interphase-boundary diffusion of Zn along the coincidence-matched Cu(111)/Ru(0001) interface, 13:12 lattice match, 16.1° rotation, strains of -2.7% and -2.7% in Ru; RPBE (remark: the same calculation in r2SCAN missed its lab check; an idealized interface); energy of Zn in the substitutional position above its ground-state configuration there: 0.00 eV; energy of the Zn–vacancy complex on Cu sites above the most stable Zn configuration there: 0.72 eV; energy of the Zn interstitial/interstitialcy relative to the lowest-energy Zn configuration there: 1.63 eV
Zn diffusion along the coincidence interface of Mo(001) with TiN(001), commensurate 8:9 interface supercell, rotated 45°, TiN strained -0.7%/-0.7%; RPBE (remark: the same calculation in r2SCAN missed its lab check; an idealized interface); energy of Zn in the substitutional position above its ground-state configuration there: 0.00 eV
Zn diffusion along the coincident-site Cu(111)/TaN(0001) heterointerface (Ta-terminated, WC-type TaN), commensurate 4:3 interface supercell, rotated 30°, TaN strained -0.6%/-0.6%; r2SCAN (remark: this method missed its lab check; an idealized interface); energy of Zn in the substitutional position above its ground-state configuration there: 0.00 eV; energy of the Zn–vacancy complex on Cu sites above the most stable Zn configuration there: 0.59 eV